First-principles data

Calculations on NiAs-type NiBi (P63/mmc) (averaged over orientations, single crystal with fully diffuse surfaces) with RPBE + a Boltzmann size-effect model (remark: not checked against measurements; its bulk resistivity comes from a calculation that missed its lab check) yield a film resistivity ρ at t = 5 nm, T = 295 K of 20.8 μΩ cm, a film resistivity ρ at t = 10 nm, T = 295 K of 16.2 μΩ cm, a film resistivity ρ at t = 20 nm, T = 295 K of 13.7 μΩ cm and a film resistivity ρ at t = 50 nm, T = 295 K of 12.3 μΩ cm.
With r2SCAN + a Boltzmann size-effect model, we obtain for Au2Be (I4/mmm) ((101)-oriented single crystal, current direction [010], completely diffuse boundary scattering at the surfaces) (remark: not checked against measurements; its bulk resistivity comes from a calculation that missed its lab check) a film resistivity ρ at t = 5 nm, T = 295 K of 17.4 μΩ cm, a film resistivity ρ at t = 10 nm, T = 295 K of 12.9 μΩ cm and a film resistivity ρ at t = 20 nm, T = 295 K of 10.5 μΩ cm.
With PBEsol + a Boltzmann size-effect model, we obtain for D022 HfGa3 (I4/mmm) (Fuchs–Sondheimer p = 0, no grain-boundary scattering, averaged over orientations) (remark: not checked against measurements; its bulk resistivity comes from a calculation that missed its lab check) a film resistivity ρ at t = 5 nm, T = 295 K of 24.9 μΩ cm, a film resistivity ρ at t = 10 nm, T = 295 K of 18.3 μΩ cm, a film resistivity ρ at t = 20 nm, T = 295 K of 14.7 μΩ cm and a film resistivity ρ at t = 50 nm, T = 295 K of 12.5 μΩ cm.
Calculations on CaAg (Cmcm) (Fuchs–Sondheimer p = 0, no grain-boundary scattering, averaged over orientations) with r2SCAN + a Boltzmann size-effect model (remark: not checked against measurements; its bulk resistivity comes from a calculation that missed its lab check) yield a film resistivity ρ at t = 5 nm, T = 295 K of 26.8 μΩ cm, a film resistivity ρ at t = 10 nm, T = 295 K of 19.7 μΩ cm, a film resistivity ρ at t = 20 nm, T = 295 K of 15.8 μΩ cm and a film resistivity ρ at t = 50 nm, T = 295 K of 13.3 μΩ cm.